DFT results

DFT (r2SCAN) predicts that Ti2GeO6 (Cc) has a heat of formation of -2.74 eV/atom.
DFT (r2SCAN) gives MgS (P4, #75) a net magnetization of 0.00 μ_B/atom.
When ZnO (phase not stated) is measured, the band gap is 3.2 eV (near room temperature). hybrid DFT (HSE06) predicts that B1 ZnO has a calculated bandgap energy of 2.74 eV.
hybrid DFT (HSE06) gives TaCuSe₂ (P6₃mc, #186) a calculated minimum direct band gap of 1.51 eV and a calculated energy gap including spin-orbit interaction of 0.24 eV.
hybrid DFT (HSE06) gives Hf₂CsN₃ (P6₃/mmc, #194) a calculated bandgap energy of 2.08 eV.
r2SCAN+rVV10 predicts that Tm2CS (R-3m) has a heat of formation of -1.65 eV/atom.
r2SCAN+rVV10 predicts that a ScCuSrBaO₃Te(001) slab (P4/nmm, #129) has a semilocal ionization energy of 1.78 eV and an electron affinity (semilocal DFT) of 0.21 eV.
hybrid DFT (HSE06) predicts that Al₄CaSr₆O₁₂Te (P4/mmm, #123) has a calculated minimum direct band gap of 1.89 eV.
r2SCAN+rVV10 gives Y₄Si₉ (P6̄, #174) a heat of formation of -0.55 eV/atom.
hybrid DFT (HSE06) gives MoSnTiO₇ (P2₁/c, #14) a calculated minimum direct band gap of 2.87 eV and a calculated energy gap including spin-orbit interaction of 2.86 eV.
DFT (r2SCAN) gives Ca₂As₂O₇ (C2, #5) a shear modulus of 38 GPa and an elastic modulus of 99 GPa.
DFT (r2SCAN) predicts that Ru₇Ta₁₆ (I4/mmm, #139) has a heat of formation of -0.30 eV/atom.
r2SCAN+rVV10, against HSE06's band edges gives interstitial H in AgCu9Be5Si5Te20 (I-4) a donor energy level below the bottom of the conduction band of 1.05 eV, an acceptor level above the VBM of 0.37 eV, a min(ET − EV, EC − ET) for the deepest defect level of 0.37 eV and an E_f(H_i⁺, EF = E_VBM) of 1.53 eV.
DFT (r2SCAN) predicts that FeMoAs₂ (Pnma, #62) has a calculated density of 8.14 g cm⁻³, an E_coh of 4.19 eV/atom and a N(EF) of 0.317 per eV per atom.
DFT (r2SCAN) predicts that NaKSbOF₅ (P42₁2, #90) has a heat of formation of -2.60 eV/atom.
DFT (r2SCAN) predicts that a ZnAgLu₂(111) slab (Fm3̄m, #225) has a surface energy of 1.37 J/m^2.